| crystal | space group | functional | compression modulus [GPa] |
|---|---|---|---|
| MgCuAl | Imma, #74 | vdW-DF2 | 70 |
| Sc2NiP | Amm2 | PET-OMat-S (machine-learned potential) | 108 |
| PtNiCu2 | P4/mmm, #123 | EAM (force field) | 180 |
| ZrPtAg2 | Cmcm | MACE-MPA-0 (machine-learned potential) | 117 |